{"formula": "tetragonal CoRu8", "sg": "I4/mmm", "xc": "DFT (PBEsol)", "atomic volume [Å³/atom]": 13}
{"formula": "Fe2Co3Pt4", "sg": "C2/m", "xc": "HSE06 hybrid DFT", "calculated band gap E_g [eV]": 0.0}
{"formula": "PbFCl-type BaFI", "xc": "PET-OMat-S (machine-learned potential)", "remark": "without LO-TO splitting", "highest Γ-point phonon frequency [cm^-1]": 238}
{"formula": "Mn2CoSi", "sg": "F-43m", "case": "on the lattice of Mn2CoZn", "xc": "M06-SX", "remark": "doubtful: the cells may be in different spin or electronic states, so their differences needn't come from the stated change", "maximum local spin moment [μB]": 4.042}